Calculated properties

Formula, Space group, System, Theory, Remark, Result
ZrFe6P4, P-6m2, "(20-21) surface, ending in FeP over Fe", DFT (r2SCAN), -, work function Φ 4.3 eV
M-LiTa3O8, -, "Ce-for-Li substitution, at the allowed chemical potentials that minimize its formation energy", r2SCAN with HSE06 band edges, further charges may be stable, charge-state +3 formation energy (E_F at the VB maximum) -9.95 eV; charge-state +2 formation energy (E_F at the VB maximum) -7.05 eV; charge-state +1 formation energy (E_F at the VB maximum) -2.12 eV
NiAs-type FeSb (0001) surface, -, "outermost layer Sb, subsurface Fe", DFT (r2SCAN), -, work function Φ 4.5 eV
zinc-blende GaAs, F-43m, "interstitial Co, in the growth that favours it most", r2SCAN with HSE06 band edges, further charges may be stable, charge-state +2 formation energy (E_F at the VB maximum) 1.82 eV; charge-state +1 formation energy (E_F at the VB maximum) 1.25 eV; charge-state -1 formation energy (E_F at the VB maximum) 4.39 eV